| formula | symmetry | system | theory | remark | result |
|---|---|---|---|---|---|
| InGaZnO4 (amorphous, bare surface) | - | surface Zn atom (bonded to 3 O, and to Cl of the adsorbate; 1.5 Å below the adsorbate-free surface's top heavy atom) beside reacted Cl2 (split into Cl (on Zn) and Cl (on O and Zn)), surface concentration Γ = 0.86 nm⁻² | PBEsol ΔSCF on r²SCAN+rVV10 geometries | its lab check passed, but had no case like this; one small patch, and a learned potential made the glass; other products may be lower | EB(Zn 2p3/2) − EB(substrate Zn 2p3/2) 0.36 eV |
| free-standing ZrO2 slab (parent phase: antipolar orthorhombic Pbca, orientation: (100), cation layers: 6) | - | planes indexed using lattice constants 10.1, 5.3, 5.1 Å, after adsorption of 1 NH3 on each face of the 27 Å² cell | r²SCAN+rVV10 | not checked against measurements | average metal–NH3 bond length of surface μ_1-NH3 2.35 angstrom; mean net Bader charge of NH3 attached to 1 cation at the surface 0.06 e; average metal–oxygen bond distance for surface O bonded to 2 cations 2.01 angstrom; ⟨q_Bader⟩ of surface O_2c -1.27 e; average metal–oxygen bond distance for surface O bonded to 4 cations 2.23 angstrom; ⟨q_Bader⟩ of surface O_4c -1.37 e |
| the reaction HBr* → Br* + H* on Al-terminated Al3Ti(110) | - | - | harmonic transition-state theory on RPBE//rev-vdW-DF2 | - | log10 of the forward rate coefficient in s⁻¹ at 200 °C 11.0; log10 of the forward rate coefficient in s⁻¹ at 300 °C 11.2; log10 of the forward rate coefficient in s⁻¹ at 400 °C 11.3; lg(k_rev/s⁻¹) at 300 °C, site-normalised, unit coverages 1.7; common logarithm of the reaction probability per molecule striking the surface from the gas at 300 °C -3.1 |
| C2/m β-Ga2O3 with 8.33% Ce-for-Ga substitution (3.2×10²¹ dopants per cm³) | - | r2SCAN cell dimensions of the dopant-free crystal, periodic neutral dopants on 6-coordinate sites with O ligands, spin-orbit effects excluded | r2SCAN meta-GGA | not checked against measurements; dopant states pin the Fermi level, so the carrier count is an estimate | mean energy of the minority-spin Ce f level in the conduction band (above the valence band edge) 5.88 eV; bottom of the minority-spin Ce f level in the conduction band (above the valence band edge) 5.45 eV; top of the minority-spin Ce f level in the conduction band (above the valence band edge) 6.85 eV; filling of the minority-spin Ce f level in the conduction band 0.0 %; share on Ce of the minority-spin Ce f level in the conduction band 86 % |
| the gas-phase dissociative electron attachment e⁻ + B(vinyl)2 → B(vinyl)⁻ + C2H3 | - | - | PBE0-D3(BJ)//ωB97X-D3(BJ) | not checked against measurements | reaction threshold energy from thermochemistry at 0 K 3.61 eV |
| bare Rh(111) | - | surface Rh atom (bonded to 9 Rh, and to C of the adsorbate; 0.1 Å above the adsorbate-free surface's top heavy atom; one of 2 alike) beside intact adsorbed CH2, coverage 1.01 per nm² | r²SCAN ΔSCF on r²SCAN+rVV10 geometries | at best metastable, as a reacted form is lower | binding energy Eb of the rhodium 3d5/2 level with respect to the Fermi energy after calibration to one experimental line 307.08 eV; EB(Rh 3d5/2) − EB(substrate Rh 3d5/2) -0.13 eV; ΔBE_initial(Rh 3d5/2) vs. substrate peak -0.29 eV; Rh 3d5/2 final-state shift vs. the substrate line 0.16 eV |
| gaseous ZrI3 | - | 10 Pa in N2 carrier gas at 100 Pa | unimolecular rate theory on ωB97M(2)//PBE0-D3(BJ) | the same calculation in ωB97M-V missed its lab check on main-group rates; a ground state's spin is unsure | upper bound on the total one-step unimolecular decomposition rate constant, as log10(k/s⁻¹), at 100 °C -35.9; upper bound on the total one-step unimolecular decomposition rate constant, as log10(k/s⁻¹), at 200 °C -25.6; upper bound on the total one-step unimolecular decomposition rate constant, as log10(k/s⁻¹), at 300 °C -19.1; upper bound on the total one-step unimolecular decomposition rate constant, as log10(k/s⁻¹), at 400 °C -14.5 |
| isolated system of one neutral helium atom and one neutral hafnium atom | - | lowest-lying electronic state obtained | scalar-relativistic r²SCAN | - | energy spacing of the two most stable electronic configurations identified at an interatomic distance of 0.1 Å 0.62 eV; energy spacing of the two most stable electronic configurations identified at an interatomic distance of 0.125 Å 0.53 eV; energy spacing of the two most stable electronic configurations identified at an interatomic distance of 0.15 Å 0.35 eV; energy spacing of the two most stable electronic configurations identified at an interatomic distance of 0.25 Å 0.17 eV; energy spacing of the two most stable electronic configurations identified at an interatomic distance of 0.3 Å 0.33 eV; energy spacing of the two most stable electronic configurations identified at an interatomic distance of 0.35 Å 0.58 eV |
| W (110), bare | - | (cyclopentadienyl)tris(dimethylamido)hafnium adsorbed on a full inhibitor layer of benzotriazole (bound by benzotriazole → C6H5N3*; 2.0 per nm²), surface cell area 1.48 nm² | optB88-vdW//r²SCAN+rVV10 | not checked against measurements; the adsorbed precursor has a lower state, perhaps behind a barrier | energy change on adsorption of the intact molecule (negative if bound) -1.34 eV |
| the aqueous cleavage of the Si-O bond of Si(CH3)3-OSi(OH)3 (a cluster model of a silylated oxide or low-k film) by acid hydrolysis with H3O⁺ | - | 3 further explicit waters, etchant at 1 mol/L, direct path with no adduct | PBE0-D3(BJ)/SMD//B3LYP-D4 | this method missed its lab check; probably too high, as the hydronium must stay beside the bond | free energy of the pre-reaction complex with respect to the isolated reactants at 25 °C 18.2 kJ mol⁻¹; Gibbs energy of the transition state relative to the separated reactants (Si-O forms, Si-O breaks and H transfer, 25 °C) 99.1 kJ/mol; Gibbs energy ΔG of the post-reactive complex relative to the reactants at infinite separation (25 °C) 37.4 kJ mol⁻¹ |
| Ru | P63/mmc | jump of one solute Ti atom into a neighboring Ru vacancy, 2.7 Å jump with fractional vector 1, 1, 0 | RPBE + a wind-force scattering model | the same calculation in r2SCAN missed its lab check; its sign is often wrong in transition metals | electromigration wind-force coefficient K, Z*_wind × ρ, with j parallel to the jump vector (negative = force in the direction of electron flow) 77 μΩ-cm |
| the gas-phase dissociative ionization e⁻ + SiCl2(thf) → SiCl(thf) + Cl⁺ + 2 e⁻ | - | thf: tetrahydrofuran | ωB97M-V//ωB97X-D3(BJ) | not checked against measurements | reaction threshold energy from thermochemistry at 0 K 17.54 eV |
| interstitial hydrogen in amorphous indium gallium zinc oxide (In:Ga:Zn = 2:2:1) | - | Δμ = 0 relative to ½H2, EF = CBM, sample 2 with 168 atoms | HISS | a learned potential made the glass; the activation energy is too high, to judge by measurements | E_f + Em (lowest formation energy, long-range migration barrier), q = +1 0.71 eV |
| gaseous Hf(tBu)(OMe)3⁺ | - | doublet, cation of: (tert-butyl)trimethoxohafnium | ωB97X-D3(BJ) | - | Hirshfeld partial charge on hafnium 0.88 e; t-butyl Hirshfeld charge 0.49 e; stockholder (Hirshfeld) charge per MeO ligand -0.12 e; Hirshfeld spin density on Hf 0.16; Hirshfeld spin population on the tert-butyl ligand 0.83; Hirshfeld spin population ρs of each OCH₃ ligand 0.01 |
| amorphous In-Ga oxide (In:Ga = 1:2) | - | O atom (bonded to 3 Ga at 1.82 to 1.91 Å), defect-free, quenched sample 1 | r2SCAN meta-GGA | such values missed their lab check; a learned potential made the glass | nuclear quadrupole coupling constant C_Q of ¹⁷O 5.67 MHz; EFG asymmetry parameter η 0.26 |
| adsorbed layer of atomic nitrogen on MoSi2(110) (tetragonal phase, Mo/Si-terminated) | - | supercell area of 1.25 nm² | optB88-vdW//rev-vdW-DF2 | not checked against measurements; the surface itself rearranges | E_form per adsorbate (mean, 5.6 nm⁻², N2(g) reference) -0.81 eV; E_form per adsorbate (mean, 8.0 nm⁻², N2(g) reference) -0.63 eV |
| Cu (111), bare | - | reaction Ru(EtCp)2 → C14H17Ru* + H* (by C-H scission; Ru(EtCp)2 = bis(ethylcyclopentadienyl)ruthenium) at a full inhibitor layer of trichloro(propyl)silane (bound by Si(nPr)Cl3 → SiC3H7Cl2* + Cl*; 2.0 per nm²), surface cell area 1.48 nm² | optB88-vdW//r²SCAN+rVV10 | not checked against measurements; an unconfirmed saddle; the inhibitors move aside, over an unknown barrier | transition-state energy relative to the separated reactants 0.39 eV; barrier height measured from the adsorbed state 1.49 eV; inhibitor-induced shift in transition-state energy (inhibited minus uninhibited surface, each at its best site) 0.22 eV |
| RhSi (rhodium monosilicide) | No. 198 | rhodium–silicon divacancy | r²SCAN + transition-state theory with r²SCAN vibrations | this method missed its lab check on diffusion in compounds; a lower path may exist | log₁₀ of the defect's own diffusivity (cm²/s, not multiplied by defect concentration) at 300 °C -14.3 |
| GaN:S (P6₃mc) with [S] = 6.1×10²⁰ cm⁻³ (1.39% of N sites) | - | neutral dopants on a regular lattice, r2SCAN cell of the dopant-free crystal | r2SCAN meta-GGA | the same calculation in HSE06 missed its lab check | SOC-induced change in the optical effective mass (undoped host, rigid-band approximation, same electron concentration) 0.0 % |
| the reaction cyclo[C(CH)CCHCHCH]* → cyclo[CCCHCHCH]* + CH* on Al/Sc-terminated Al3Sc(111) | - | - | r²SCAN+rVV10//rev-vdW-DF2 | not checked against measurements | ΔEr (each adsorbed species calculated separately) 0.04 eV |
| protolysis reaction MoF6(g) + (CH3)2NNH2(g) → Mo(CH3N(CH3)NH)F5(g) + HF(g) | - | - | PBE0-D3(BJ)//ωB97X-D3(BJ) | the same calculation in ωB97M-V missed its lab check on transition metals' reaction enthalpies | heat of reaction ΔH at 298 K -53.2 kJ mol⁻¹ |
| GaN(0001) with 75% of the surface Ga atoms terminated by NH2 and 25% by NH3, after replacement of 5.7 NH2/nm² with F | - | 1.05 nm² supercell | rev-vdW-DF2//r²SCAN+rVV10 | the polar slab has an unscreened field | vacuum level offset between the modified and unmodified surfaces (modified minus unmodified), referenced to the bulk-like region of the slab 0.98 eV |
| La-doped polar orthorhombic Hf0.5Zr0.5O2 (Pca2₁) with La on 12.5% of cation sites and charge-compensating vacancies on 3.12% of O sites | - | coherently strained (111) film, 0% biaxial, disorder represented by one Hf14Zr14La4O62 quasirandom cell, single ferroelectric domain, 1-axis long, 3-axis parallel to the fluorite-referenced polarization | DFT-LDA | not checked against measurements; the polar phase is strongly distorted | elastic stiffness C11 323 GPa; elastic stiffness C22 361 GPa; elastic stiffness C33 381 GPa; elastic stiffness C23 139 GPa; elastic stiffness C13 129 GPa; elastic stiffness C12 136 GPa |
| O2_ads → 2 O_ads on Ir(111) (PF3 precoverage = 2.9 nm⁻²) | - | supercell area of 1.03 nm² | harmonic transition-state theory on optB88-vdW//rev-vdW-DF2 | the same calculation in rev-vdW-DF2 missed its lab check on clean surfaces' barriers; any barrier to entering the layer is left out | log10 of the unblocked reaction probability per gas-surface encounter at 300 °C (no blocking by the layer) 0.0 |